First-principles data

formula, space group, theory, remark, E_f [eV atom⁻¹], measured
InAgSe2, "P2/m, No. 10", LDA, doubtful: it includes the strain energy of another functional's geometry, -0.3, InAgSe2 (I-42d): formation enthalpy -241.8 kJ/mol
ScNbGe, "P4/nmm, No. 129", HSE, -, -0.8, -
ordered CdSe0.4Te0.6, "R3m, No. 160", MS1, -, -0.5, -
TaVW2, "P2/m, No. 10", GGA-PBEsol, -, 0.0, -
In4GeS3, "I4/mmm, No. 139", N12, -, -0.2, -
MnFe2Pt, R-3m, GGA-PBEsol, not the ground state, 0.2, -
SrAu2AgAl2, "P-3m1, No. 164", r²SCAN, -, -0.6, -
Pt5In, "P-62m, No. 189", HSE, -, -0.3, -